Computed values

We ran LAK on r²SCAN geometries on a Zn atom (neighbours O at 1.90, 1.96, 2.02, 2.10 and 2.13 Å; nearest metal Ga at 2.73 Å; 3.67 Å from the defect) at interstitial H (charge 0; as H on metal; nearest metals Zn at 1.6 Å, In at 2.2 Å, Ga at 2.5 Å, Ga at 3.1 Å and Ga at 3.2 Å) in amorphous In-Ga-Zn oxide (In:Ga:Zn = 1:3:2) (remark: a learned potential made the glass; the structure isn't a minimum in HSE06; this form is never the stable one in HSE06) and found that its atomic s spin population ρ_s in the PAW sphere is -0.007 electrons, its l = 1 projected spin population in the atom's PAW augmentation sphere is 0.000 electrons and its d spin density integrated over the atom's PAW sphere is 0.075 electrons.